polar orthorhombic hafnium(IV) oxide in Pca2₁, H–Si complex (Hᵢ–Si_{Hf}), charge -1, C1 symmetry, local vibrational mode: the 6th highest of 6, mainly a stretch of O-Si; r2SCAN meta-GGA (remark: may lie within the host's longitudinal optical band); fraction of the mode's kinetic energy on one O atom 1.67 Å from the defect Si atom 0.49; KE(defect Si)/KE(mode) 0.31; KE(defect H)/KE(mode) 0.04; fraction of the mode's kinetic energy on one O atom 1.66 Å from the defect Si atom 0.03
diamond cubic elemental silicon in Fd3̄m, Ni–C complex (Niᵢ–C_{Si}), charge 0, Cs symmetry, local vibrational mode: the 2nd highest of 3 found about its light atoms; r2SCAN meta-GGA (remark: further local modes may be missing); KE(defect C)/KE(mode) 0.81; kinetic energy fraction of the mode localised on the largest contributor of the 3 Si neighbours at 2.00 Å from the defect C 0.09; kinetic energy fraction of the mode localized on the 2nd largest contributor of the 3 Si neighbors at 2.00 Å from the defect C 0.03; squared amplitude of the normalised mass-weighted eigenvector on a Si atom 2.00 Å from the defect C, 3rd largest of 3 such values 0.03; vibration angle of the defect's C atom from a ⟨111⟩ direction 18 degrees
monoclinic zirconium(IV) oxide in P2₁/c, H–Al complex (Hᵢ–Al_{Zr}), charge -2, C1 symmetry, local vibrational mode: the 2nd highest of 3; r2SCAN meta-GGA; KE(defect H)/KE(mode) 0.97; fraction of the mode's kinetic energy on one O atom 1.88 Å from the defect Al atom 0.02
α-quartz SiO2 in P3221, C on Si's site next to F on O's site, charge -1, C1 symmetry, local vibrational mode: the 3rd highest of 3, in a phonon gap; r2SCAN meta-GGA; fraction of the mode's kinetic energy on one O atom 1.46 Å from the defect C atom 0.38; KE(defect C)/KE(mode) 0.25; fraction of the mode's kinetic energy on a nearby Si atom 0.22; fraction of the mode's kinetic energy on one O atom 1.42 Å from the defect C atom 0.03; fraction of the mode's kinetic energy on one O atom 1.40 Å from the defect C atom 0.02; angle of the mode eigenvector to the crystallographic c axis at the defect's carbon atom 51 degrees
bixbyite diindium trioxide in Ia3̄, Si substitutional on In, charge +1, S6 symmetry, local vibrational mode: the highest of 3 found about its light atoms, mostly of atoms other than the defect's Si; r2SCAN meta-GGA (remark: further local modes may be missing); KE(O)/KE(mode) for O at 1.86 Å from defect Si (maximum over 6 such atoms) 0.16; KE(O)/KE(mode) for O at 1.86 Å from defect Si (2nd highest ratio of 6 such atoms) 0.16; kinetic energy distribution (KED) fraction for the 3rd most contributing of 6 O atoms located 1.86 Å from the defect Si 0.16; fraction of the mode's kinetic energy on one O atom 1.86 Å from the defect Si (4th largest among 6 such O atoms) 0.16; fraction of the mode's kinetic energy on one O atom 1.86 Å from the defect Si (5th largest among 6 such O atoms) 0.16; fraction of the mode's kinetic energy on one O atom 1.86 Å from the defect Si (6th largest among 6 such O atoms) 0.16
4H-carborundum, F–B complex (Fᵢ–B_{Si}), 4H polytype, charge 0, Cs symmetry, local vibrational mode: the 4th highest of 4, in a phonon gap; r2SCAN meta-GGA (remark: the structure may be metastable in r2SCAN); KE(defect B)/KE(mode) 0.36; higher of the kinetic energy distribution (KED) fractions for the 2 carbon atoms 1.71 Å from the defect's boron 0.15; kinetic energy fraction of the mode localized on the smaller contributor of the 2 C neighbors at 1.71 Å from the defect B 0.11; KE(defect F)/KE(mode) 0.08; fraction of the mode's kinetic energy on a C atom 1.66 Å from the defect's B atom 0.07; angle of the mode eigenvector to the crystallographic c axis at the defect's boron atom 13 degrees
beta-trisilicon tetranitride, Mg substitutional on Si, charge -1, Cs symmetry, local vibrational mode: the 2nd highest of 3, mostly of atoms other than the defect's Mg; r2SCAN meta-GGA; proportion of the vibrational mode's kinetic energy carried by an N neighbour 1.92 Å away from the Mg of the defect (greater share of 2 such neighbours) 0.40; KE(N)/KE(mode) for N at 1.92 Å from defect Mg (lower ratio of 2 such atoms) 0.32; fraction of the mode's kinetic energy on one N atom 1.93 Å from the defect Mg atom 0.04
2H-MoS2 in P63/mmc, N on S's site next to a vacancy of S, 2H polytype, at the measured lattice, charge +1, C3v symmetry, local vibrational mode: the highest of 2, 2-fold degenerate; r2SCAN meta-GGA (remark: the structure may be metastable in r2SCAN); KE(defect N)/KE(mode) 0.92; kinetic energy fraction of the mode localised on the largest contributor of the 3 Mo neighbours at 1.93 Å from the defect N 0.03; kinetic energy fraction of the mode localized on the 2nd largest contributor of the 3 Mo neighbors at 1.93 Å from the defect N 0.03; squared amplitude of the normalised mass-weighted eigenvector on a Mo atom 1.93 Å from the defect N, 3rd largest of 3 such values 0.03
InGaZnO₄ (indium gallium zinc oxide) in P2/m, Si–N complex (Si_{Ga}–N_{O}), Ga and Zn ordered in rows, charge +1, C1 symmetry, local vibrational mode: the 4th highest of 4; r2SCAN meta-GGA; fraction of the mode's kinetic energy on one O atom 1.69 Å from the defect Si atom 0.37; KE(defect Si)/KE(mode) 0.24; KE(defect N)/KE(mode) 0.16; fraction of the mode's kinetic energy on one O atom 1.67 Å from the defect Si atom 0.10; fraction of the mode's kinetic energy on one O atom 1.64 Å from the defect Si atom 0.04
cubic yttrium sesquioxide, H–Al complex (Hᵢ–Al_{Y}), charge +1, C1 symmetry, local vibrational mode: the 3rd highest of 6, a bend or wag of H across its bond to O; r2SCAN meta-GGA (remark: the structure may be metastable in r2SCAN); KE(defect H)/KE(mode) 0.93; fraction of the mode's kinetic energy on one O atom 0.98 Å from the defect H atom 0.03; vibration angle of the defect's H atom from a ⟨110⟩ direction 4 degrees
wurtzite AlN in P63mc, vacancy of Al next to interstitial H, charge 0, Cs symmetry, local vibrational mode: the highest of 3, mainly a stretch of N-H; r2SCAN meta-GGA (remark: the ground state's spin is unsure); KE(defect H)/KE(mode) 0.94; fraction of the mode's kinetic energy on one N atom 1.03 Å from the defect H atom 0.06; angle of the mode eigenvector to the crystallographic c axis at the defect's hydrogen atom 71 degrees
cubic gallium monoarsenide, H–Si complex (Hᵢ–Si_{As}), charge 0, nearly C3v symmetry, local vibrational mode: the 3rd highest of 6, mainly a stretch of Ga-Si; r2SCAN meta-GGA; KE(defect Si)/KE(mode) 0.78; kinetic energy fraction of the mode localised on the largest contributor of the 3 Ga neighbours at 2.37 Å from the defect Si 0.13; kinetic energy fraction of the mode localized on the 2nd largest contributor of the 3 Ga neighbors at 2.37 Å from the defect Si 0.04; squared amplitude of the normalised mass-weighted eigenvector on a Ga atom 2.37 Å from the defect Si, 3rd largest of 3 such values 0.03; KE(defect H)/KE(mode) 0.02; vibration angle of the defect's Si atom from a ⟨111⟩ direction 22 degrees
hexagonal gallium mononitride, H–F complex (Hᵢ–F_{N}), charge +1, C1 symmetry, local vibrational mode: the 4th highest of 4, in a phonon gap; r2SCAN meta-GGA; KE(defect F)/KE(mode) 0.75; fraction of the mode's kinetic energy on a Ga atom 1.93 Å from the defect's F atom 0.07; fraction of the mode's kinetic energy on a Ga atom 1.95 Å from the defect's F atom 0.05; KE(defect H)/KE(mode) 0.02; angle of the mode eigenvector to the crystallographic c axis at the defect's fluorine atom 37 degrees
HfZrO₄ (hafnium zirconate) in Pc, O–H complex (Oᵢ–Hᵢ), polar orthorhombic phase, Hf and Zr in alternate (001) planes, charge -1, at a 3-fold site of O, C1 symmetry, local vibrational mode: the 2nd highest of 3 found about its light atoms, a bend or wag of H across its bond to O; r2SCAN meta-GGA (remark: further local modes may be missing); KE(defect H)/KE(mode) 0.94; KE(defect O)/KE(mode) 0.05
alpha-aluminum(III) oxide in R3̄c, H–Ca complex (Hᵢ–Ca_{Al}), charge +1, C1 symmetry, local vibrational mode: the 2nd highest of 3, a bend or wag of H across its bond to O; r2SCAN meta-GGA; KE(defect H)/KE(mode) 0.97; angle of the mode eigenvector to the crystallographic c axis at the defect's hydrogen atom 60 degrees
monoclinic gallium sesquioxide, vacancy–N complex (V_{Ga}–N_{O}), charge +3, at a 4-fold site of Ga and a 3-fold site of O, C1 but nearly Cs symmetry, local vibrational mode: the 3rd highest of 3, mostly of atoms other than the defect's N; r2SCAN meta-GGA (remark: the defect's name may not fit its relaxed structure); KE(O)/KE(mode) for O at 1.34 Å from defect N (maximum over 3 such atoms) 0.31; KE(O)/KE(mode) for O at 1.34 Å from defect N (2nd highest ratio of 3 such atoms) 0.30; kinetic energy distribution (KED) fraction for the 3rd most contributing of 3 O atoms located 1.34 Å from the defect N 0.30; KE(defect N)/KE(mode) 0.08
alpha-germanium, Sb–N complex (Sb_{Ge}–N_{Ge}), at the measured lattice, charge 0, C3v symmetry, local vibrational mode: the only one, 2-fold degenerate; r2SCAN meta-GGA; KE(defect N)/KE(mode) 0.92; kinetic energy fraction of the mode localised on the largest contributor of the 3 Ge neighbours at 1.95 Å from the defect N 0.03; kinetic energy fraction of the mode localized on the 2nd largest contributor of the 3 Ge neighbors at 1.95 Å from the defect N 0.03; squared amplitude of the normalised mass-weighted eigenvector on a Ge atom 1.95 Å from the defect N, 3rd largest of 3 such values 0.03
bromellite (beryllium monoxide), H at an interstitial site, charge +1, C3v symmetry, local vibrational mode: the only one, mainly a stretch of O-H; r2SCAN meta-GGA; KE(defect H)/KE(mode) 0.95; fraction of the mode's kinetic energy on one O atom 0.96 Å from the defect H atom 0.05; angle of the mode eigenvector to the crystallographic c axis at the defect's hydrogen atom 0 degrees